Task: estimate the ωB97M-V/SMD//B3LYP-D4 result for the transition state in the aqueous cleavage of the Ge-S bond of GeH2(OH)-SGeH3 (a cluster model of GeS2) by HBr (3 further explicit waters, etchant at 1 mol/L, its parts already together, direct path with no adduct; at this point: Ge-Br forms, Ge-S breaks and H transfer).
Answer: Wiberg bond index of the Ge–S bond to the leaving group 0.16, IAO partial charge of the central Ge 0.92 e, IAO charge q(S) of the leaving atom -0.61 e and bond order (Wiberg) of the nascent Ge–Br bond 0.76

Task: estimate the ωB97M-V/SMD//B3LYP-D4 result for the first transition state in the aqueous cleavage of the Ge-S bond of Ge(OH)3-SGeH3 (a cluster model of sulfur-passivated germanium) by HF2⁻ (3 further explicit waters, etchant at 1 mol/L, associative path; at this point: Ge-F forms).
Answer: Wiberg bond index of the Ge–S bond to the leaving group 0.92, IAO partial charge of the central Ge 1.51 e, IAO charge q(S) of the leaving atom -0.46 e and bond order (Wiberg) of the nascent Ge–F bond 0.14

Task: estimate the ωB97M-V/SMD//B3LYP-D4 result for the intermediate in the aqueous cleavage of the Ge-S bond of Ge(OH)3-SGeH3 (a cluster model of sulfur-passivated germanium) by acid hydrolysis with H3O⁺ (3 further explicit waters, etchant at 1 mol/L, associative path; at this point: adduct).
Answer: Wiberg bond index of the Ge–S bond to the leaving group 0.36, IAO partial charge of the central Ge 1.66 e and IAO charge q(S) of the leaving atom -0.23 e

Task: estimate the ωB97M-V/SMD//B3LYP-D4 result for the intermediate in the aqueous cleavage of the Ge-S bond of Ge(OH)3-SGeH3 (a cluster model of sulfur-passivated germanium) by OH⁻ (3 further explicit waters, etchant at 1 mol/L, associative path; at this point: adduct).
Answer: Wiberg bond index of the Ge–S bond to the leaving group 0.81, IAO partial charge of the central Ge 1.50 e and IAO charge q(S) of the leaving atom -0.52 e